1. ScInGaBN4 (space group P2/m): WC volume 13 Å^3/atom
2. Ge2CO2 (space group I-4m2), (001)-plane biaxial strain: +1%: PBE0@PBE theoretical band gap Eg 3.4 eV
3. NaLiCr2F8 (space group Immm), (100)-plane biaxial strain: +2.4%: r²SCAN+rVV10 net magnetization 0.5 μ_B/atom
4. TiTaCo2Si2 (space group P21/m): PBE density of states within about 0.4 eV of the Fermi energy 0.657 states/eV per atom
5. HgSbSe2 (space group P3m1): revTPSS density of states within about 0.2 eV of the Fermi energy 0.627 states/eV per atom, mean Fermi speed 2.593 10⁵ m/s
6. In3Ga3WO12 (space group R3): PET-OMat-S (machine-learned potential) min. optical phonon freq. at Γ (imag. as negative) 66.98 cm^-1
7. HfSnS2Se2 (space group P3m1), +2% biaxial strain in (0001), no Poisson relaxation: optB88-vdW E_strain 8.560 meV atom⁻¹, average in-plane stress (tensile positive) 2.634 GPa
8. ordered W0.25Mo0.75O2 (space group P-6m2): LDA theoretical Eg^dir 1.270 eV
9. InGa2AlO6 (space group Cm), +1% uniaxial strain parallel to [010]: LDA (remark: doubtful: it includes the strain energy of another functional's geometry) E_strain 1.641 meV atom⁻¹
10. MgTaReZn (space group F-43m): MACE-MPA-0 (machine-learned potential) volume 16 Å^3/atom
11. ordered MoS0.5Se1.5 (space group Pmn2_1): rev-vdW-DF2 theoretical band gap Eg 0.8 eV
12. Pb7S2Se5 (space group R-3m): MACE-MPA-0 (machine-learned potential) elastic constant C44 32.40 GPa
13. FeSi-type RuSi (space group P2_13): PBE (remark: without LO-TO splitting) highest optical phonon frequency at Γ 432 cm^-1
14. WSSe, ultrathin sheet, both in-plane lattice constants changed by -0.75%: Stillinger-Weber (force field) (remark: without LO-TO splitting) highest optical phonon frequency at Γ 482 cm^-1
15. ordered Sn0.5Si0.5C (space group P3m1), (0001)-plane biaxial strain: -1.5%: GW (G0W0 from PBE) theoretical Eg^dir 3.005 eV
16. Ru2FePb (space group Fm-3m): PBE (remark: without LO-TO splitting) highest optical phonon frequency at Γ 180 cm^-1
17. NiAs-type NiTe, (0001)-plane biaxial strain: +1%: r2SCAN density of states within about 0.2 eV of the Fermi energy 0.609 states/eV per atom, mean Fermi speed 4.839 10⁵ m/s, E_strain 2.150 meV atom⁻¹, average in-plane stress (tensile positive) 1.889 GPa
18. Cu3Au-type Ni3Mn: r2SCAN Debye temperature from elastic wave velocities 496.1 K
19. La3Ag (space group P6_3/mmc), P = 1 GPa: PBEsol density of states within about 0.2 eV of the Fermi energy 1.250 states/eV per atom
20. In2GaAlN4 (space group Cm), (001)-plane biaxial strain: +1%: PBE first-shell Al bond distance (max.) 1.999 Å, lattice strain perpendicular to the (001) planes -0.801 %
21. La2TiFeO6 (space group P4/mmm): CHGNet 0.3.0 (machine-learned potential) volume 12 Å^3/atom
22. Ag2MgGeS4 (space group Ama2): MACE-MPA-0+D3(BJ) (machine-learned potential) volume 22 Å^3/atom
23. ordered In0.5Ga0.5N (space group R3m), (0001)-plane biaxial strain: +2.25%: PBEsol lattice strain perpendicular to the (0001) planes -1.202 %
24. InAlN2 (space group P3m1): PBEsol elastic constant C33 332.1 GPa, elastic constant C44 62.33 GPa, Poisson's ratio (Voigt–Reuss–Hill average) 0.297, empirically predicted hardness HV 11.47 GPa, longitudinal sound velocity vl (polycrystalline) 6.942 km s⁻¹, shear sound speed (polycrystalline) 3.728 km s⁻¹